Simulation summary

crystal & symmetry & system & method & remark & result \\
\hline
baddeleyite-type hafnium dioxide & - & substitutional Tc on the Hf site, charge -1, spin 1, about C1 symmetry, nucleus: Hf with 7 O at 2.04 to 2.24 Å, 3.33 Å from the atom with the most spin & PBEsol on HSE06 geometries & - & net spin within the atom's Voronoi cell 0.005 electrons \\
monoclinic zirconium oxide & - & complex formed by substitutional N on the O site and substitutional Si on the Zr site, charge +2, spin 1/2, on the O site with 3 Zr at a mean 2.09 Å, about C1 symmetry, nucleus: N with 1 O at 1.36 Å, 1 Si at 1.84 Å and 1 Zr at 2.24 Å, part of the defect and with the most spin & r²SCAN on HSE06 geometries & - & net spin within the atom's Voronoi cell 0.731 electrons \\
Si (elemental silicon) & - & complex formed by a S substitutional and a Zn substitutional, charge +1, spin 1/2, about Cs symmetry, nucleus: Si with 3 Si at 2.32 to 2.36 Å and 1 Zn at 2.41 Å, with the most spin, mean of 2 alike & r²SCAN on HSE06 geometries & probably depends on the cell's size & net spin within the atom's Voronoi cell 0.118 electrons \\
3C-carborundum & - & substitutional Mo on the Si site, 3C polytype, charge 0, spin 1, about Td symmetry, nucleus: Si with 4 C at 1.88 to 1.89 Å, 5.34 Å from the atom with the most spin, mean of 12 alike & DD-PBE0 on HSE06 geometries & - & net spin within the atom's Voronoi cell 0.001 electrons \\
cassiterite (tin(IV) oxide) & - & substitutional Ir on the Sn site, charge +2, spin 1/2, about D2h symmetry, nucleus: Sn with 6 O at 2.04 to 2.16 Å, 3.75 Å from the atom with the most spin, mean of 4 alike & r²SCAN on HSE06 geometries & - & net spin within the atom's Voronoi cell -0.001 electrons \\
A-type lanthanum(III) oxide & - & complex formed by substitutional Y on the La site and substitutional Zr on the La site, charge 0, spin 1/2, about Cs symmetry, nucleus: Zr with 5 O at 2.06 to 2.13 Å, part of the defect and with the most spin & DD-PBE0 on HSE06 geometries & this charge is never the stable one & net spin within the atom's Voronoi cell 0.175 electrons \\
α-quartz germanium oxide & - & complex formed by substitutional N on the O site and substitutional Y on the Ge site, charge 0, spin 1, about C1 symmetry, nucleus: Y with 5 O at 2.04 to 2.84 Å and 1 N at 2.56 Å, part of the defect, 2.56 Å from the atom with the most spin & DD-PBE0 on HSE06 geometries & - & net spin within the atom's Voronoi cell -0.004 electrons \\
GaN (gallium mononitride) & - & Rh at an interstitial site, charge 0, spin 1/2, about C1 symmetry, nucleus: Rh with 3 N at 1.92 to 2.29 Å and 5 Ga at 2.21 to 2.62 Å, part of the defect and with the most spin & r²SCAN on HSE06 geometries & - & net spin within the atom's Voronoi cell 0.559 electrons \\
InGaZnO$_4$ (indium gallium zinc oxide) & P2/m & substitutional Tc on the Ga site, Ga and Zn ordered in rows, charge +1, spin 3/2, about Cs symmetry, nucleus: In with 6 O at 2.13 to 2.23 Å, 3.66 Å from the atom with the most spin, mean of 2 alike & DFT-HSE06 & - & net spin within the atom's Voronoi cell 0.004 electrons; atomic s spin population ρ$_s$ (PAW sphere) 0.002 electrons; spin-up minus spin-down p occupation in the atom's PAW sphere 0.002 electrons; d contribution to the site's PAW-sphere spin magnetisation 0.001 electrons \\
HfSiO4 & I41/amd & Al on Si's site next to Y on Hf's site, charge -1, spin 1/2, about Cs symmetry, nucleus: Si with 4 O at 1.62 to 1.63 Å, 3.49 Å from the atom with the most spin, mean of 2 alike & r²SCAN on HSE06 geometries & - & net spin within the atom's Voronoi cell -0.001 electrons \\
C & Fd-3m & As on C's site next to Mg on C's site, charge 0, spin 1/2, about C3v symmetry, nucleus: C with 3 C at 1.48 to 1.57 Å and 1 Mg at 1.82 Å, 2.48 Å from the atom with the most spin, mean of 3 alike & r²SCAN on HSE06 geometries & - & net spin within the atom's Voronoi cell 0.139 electrons \\
α-aluminium oxide & R$\bar{3}$c & Ni at an interstitial site, charge +1, spin 1/2, about Ci symmetry, nucleus: Al with 6 O at 1.84 to 1.99 Å, 3.68 Å from the atom with the most spin, mean of 2 alike & r²SCAN on HSE06 geometries & - & net spin within the atom's Voronoi cell 0.002 electrons \\
anatase titanium(IV) oxide & I4$_1$/amd & substitutional Co on the Ti site, charge +2, spin 3/2, about C1 symmetry, nucleus: O with 3 Ti at 1.91 to 2.00 Å, 4.21 Å from the atom with the most spin, mean of 2 alike & r²SCAN on HSE06 geometries & a lower, rearranged state exists & net spin within the atom's Voronoi cell 0.035 electrons \\
Ge (germanium) & - & C–vacancy pair, at the measured lattice, charge -3, spin 1/2, about Cs symmetry, nucleus: Ge with 4 Ge at 2.45 Å, 6.43 Å from the atom with the most spin, mean of 3 alike & DFT-HSE06 & - & net spin within the atom's Voronoi cell 0.008 electrons; atomic s spin population ρ$_s$ (PAW sphere) 0.001 electrons; spin-up minus spin-down p occupation in the atom's PAW sphere 0.005 electrons \\
wurtzite AlN & P63mc & S on N's site next to Zr on Al's site, charge +1, spin 1/2, about Cs symmetry, nucleus: Zr with 4 N at 2.04 to 2.42 Å and 1 S at 2.44 Å, part of the defect and with the most spin & PBEsol on HSE06 geometries & - & net spin within the atom's Voronoi cell 0.514 electrons \\
ordered Hf$_{0.5}$Zr$_{0.5}$O$_2$ & Pc & complex formed by substitutional Y on the Zr site and a vacant O site, polar orthorhombic phase, Hf and Zr in alternate (001) planes, charge 0, spin 1/2, on the O site with 1 Hf and 2 Zr at a mean 2.11 Å, about C1 symmetry, nucleus: Hf with 7 O at 2.04 to 2.27 Å, 3.52 Å from the atom with the most spin & DFT-HSE06 & - & net spin within the atom's Voronoi cell 0.005 electrons; d contribution to the site's PAW-sphere spin magnetisation 0.004 electrons \\